DFT results

We ran HSE06 on CoFeSb (P4/nmm, tetragonal) and found that its net moment is 1.6 μB per atom.

We ran AM05 on manganese carbodiimide (P-6m2, hexagonal) (cell parameters taken from FeCN2) and found that its net moment is 0.0 μB per atom.

We ran r2SCAN on Mn2InGe (P4/mmm, tetragonal) (remark: doubtful: it relaxed to a cell whose proportions differ from the given one's by over 8%) and found that its net moment is 1.9 μB per atom.

We ran LDA on Y2VPt3 (R-3m) and found that its net moment is 0.2 μB per atom.

We ran LDA on Ca2ScRuO6 (Fm-3m) (remark: not the ground state) and found that its net moment is 0.1 μB per atom.

We ran rSCAN on TaVCo2Sb2 (P-4m2, tetragonal) and found that its net moment is 0.3 μB per atom.

When barium monoferrite (BaFe2S4) (I4/m) is calculated with LDA+U, the net moment is 0.0 μB per atom.

We ran r2SCAN on CrCuSe4 (P2/m, monoclinic) and found that its net moment is 0.0 μB per atom.

When Ba2Au2CoO2Se2 (I4/mmm) is calculated with PBEsol, the net moment is 0.3 μB per atom.

When Mn3CoB2 (Fmm2, orthorhombic) is calculated with PBEsol, the net moment is 0.4 μB per atom.

When CoRh2Pd (I-4m2, tetragonal) is calculated with AM05, the net moment is 0.7 μB per atom.

When La2FeZnO6 (R-3) (at 20 GPa) is calculated with HSE06, the net moment is 0.2 μB per atom.

We ran mBEEF on Mn2Fe4Al3In3 (I4/mmm) and found that its net moment is 1.4 μB per atom.

We ran PBEsol+U on CrAlCl6 (R-3) and found that its net moment is 0.4 μB per atom.

We ran PBEsol on Ag3CeBi2 (P-3m1) and found that its net moment is 0.2 μB per atom.

When BaCrF6 (R-3m, rhombohedral) (ε_biax = -1% in the (0001) plane) is calculated with r2SCAN, the net moment is 0.2 μB per atom.

We ran TM on MoWOF8 (Cm) and found that its net moment is 0.2 μB per atom.

When LaMnSbO6 (P312, trigonal) (-3% (10-10) biaxial strain, out-of-plane dimension fixed) is calculated with PBEsol, the net moment is 0.3 μB per atom.

When CrGa2Se4 (P-3m1) is calculated with HSE06, the net moment is 0.6 μB per atom.

When Co2GaGe (Fm-3m) is calculated with WC, the net moment is 0.3 μB per atom.

When MnNi5 (P-6m2) is calculated with r2SCAN, the net moment is 1.2 μB per atom.

When CuSiSO2 (Pmc21) (at 4 GPa) is calculated with PBEsol (remark: doubtful), the net moment is 0.1 μB per atom.

When FeIrNi (I4mm, tetragonal) is calculated with PBEsol+SOC, the net moment is 0.9 μB per atom.

When Cu2SnSiO6 (Pmm2) is calculated with PBEsol+U (remark: not the ground state; doubtful: it relaxed to a cell whose proportions differ from the given one's by over 8%), the net moment is 0.2 μB per atom.

We ran PBEsol on VSnO4 (I41md, tetragonal) and found that its net moment is 0.2 μB per atom.

We ran WC on SRO (I4/mcm, tetragonal) (ε_biax = +0.5% in the (110) plane) and found that its net moment is 0.3 μB per atom. Measurements on unstrained SrRuO3 (perovskite) find a saturation moment per atom of 0.32 μB (approximate, ground state).

When FeGa2Se4 (I-42m, tetragonal) is calculated with HSE06, the net moment is 0.0 μB per atom.

When Pt2CoAl (P4/mmm) is calculated with optPBE-vdW, the net moment is 0.5 μB per atom.

When PrOF (P4/nmm, tetragonal) is calculated with r2SCAN, the net moment is 0.7 μB per atom.

When MnIrPtAu (Pmmm) is calculated with HSE06 (remark: not the ground state), the net moment is 1.4 μB per atom.

When CaMnS2O8 (C2/m) is calculated with LAK, the net moment is 0.4 μB per atom.

We ran r2SCAN on Fe3Pd2 (I4/mmm) and found that its net moment is 1.9 μB per atom.